Simulation summary

formula & space group & case & functional & remark & result \\
\hline
α-cristobalite SiO2(101) with 4.9 single silanols per nm² & - & N atom (in a molecule with no bond to the surface; bonded to 2 C; accepting an H bond from O) of intact adsorbed imidazole, coverage 0.61 per nm² & r2SCAN ΔSCF on r2SCAN+rVV10 geometries & not checked against measurements & core-level N 1s binding-energy shift (relative to N bonded to 2 C in gaseous imidazole) 0.26 eV; initial-state part of the N 1s shift (relative to N bonded to 2 C in gaseous imidazole) 1.13 eV; final-state (screening) part of the N 1s shift (relative to N bonded to 2 C in gaseous imidazole) -0.87 eV \\
surface reaction CH2C(O)CHC(CH2)O(ads) + O(ads) → CH2C(O)CHC(CH)O(ads) + OH(ads) on Ru(10-11) & - & - & harmonic transition-state theory on rev-vdW-DF2 & this method missed its lab check on barriers & common logarithm of the rate constant of the forward reaction in s⁻¹ per site, at 200 °C and unit coverages -4.5; common logarithm of the rate constant of the forward reaction in s⁻¹ per site, at 300 °C and unit coverages -1.4; common logarithm of the rate constant of the forward reaction in s⁻¹ per site, at 400 °C and unit coverages 0.7; log10 of the backward rate constant in site⁻¹ s⁻¹ at 300 °C and unit coverages 4.0 \\
wurtzite OZn & P63mc & zirconium substitutional on zinc, [defect] = 1×10²⁰ cm⁻³, q = +2, ignoring scattering from mobile carriers & r2SCAN + T-matrix and Boltzmann transport & this method missed its lab check on dopants that give free carriers; the defect's scattering is probably a little low; the change in the bonds probably reaches beyond the atoms calculated & mean defect scattering rate of 1.5 THz phonons 110 ns⁻¹; mean defect scattering rate of 2 THz phonons 32 ns⁻¹; mean defect scattering rate of 3 THz phonons 46 ns⁻¹; mean defect scattering rate of 4 THz phonons 36 ns⁻¹ \\
V_N defect in the interface region of Si2N2O on Si(001) & - & 1.4 Å into the amorphous Si2N2O from interface 1, total charge +2, reaction: H in the N vacancy → the vacancy + H on a nearby anion & HISS & one path at one site in one model; the products have a lower arrangement; not checked against measurements & reverse energy barrier 0.86 eV; EFS − EIS 0.89 eV \\